DFT results

The neutral V_Pd defect (next to 2 Fe and 10 Pd) in cubic FePd7 (space group Fm-3m, #225) (32-atom cell, Fe-rich) was studied in r2SCAN, where its formation energy equals 1.30 eV.

The neutral Sn_Ga defect in hexagonal Fe3GaSn2 (space group P6/mmm, #191) (36-atom cell) was studied in r2SCAN+rVV10 (remark: doubtful), where its net spin magnetic moment per cell equals 0.112 μB and its maximum local spin moment equals 2.511 μB.

The (110) facet of tetragonal Sn2GeSi (space group I-42d, #122) (6.4 Å film, hydrogen-capped) was studied in MS1, where its electron affinity χ equals 3.30 eV.

Within MS-PBEl, Sn substituting for Si (site 2 of 4) in RuSi4P4 (space group P1) (1 in 16) (remark: doubtful: it includes the strain energy of another functional's geometry) is found to have a substitution energy of 0.91 eV.

orthorhombic HgZnTe2 (space group Pna21, #33) was studied in PET-MAD-S 1.6 (machine-learned potential), where its atomic volume equals 31.8 Å³/atom.

Within PBEsol, the neutral Ag_i defect in rhombohedral LiCa2AgCl6 (space group R3, #146) (30-atom cell) (remark: doubtful) is found to have a net spin magnetic moment per cell of 0.126 μB and a maximum local spin moment of 0.031 μB.

Within WC, tetragonal VSiSb (space group P4/nmm, #129) is found to have a density of electronic states g(E) within roughly 0.4 eV on either side of the Fermi level of 0.313 states/eV per atom.

Within r2SCAN, the (10-10) facet of hexagonal Al3As2Sb (space group P63mc, #186) (10.7 Å film) is found to have an electron affinity χ of 3.76 eV.